LiAg₂NiO₃ in P1 was studied in PBE+U, where its highest spin magnetic moment among all atomic sites equals 1.320 μB.
FeMnS3 in P21/m was studied in HSE, where its highest spin magnetic moment among all atomic sites equals 3.633 μB.
Within r²SCAN, iron antimonate (FeSbO₄) in C2 is found to have a highest spin magnetic moment among all atomic sites of 3.973 μB.
Within LDA, CoGaGe in P4/nmm (remark: doubtful: the smearing may have much effect on the result) is found to have a highest spin magnetic moment among all atomic sites of 0.000 μB.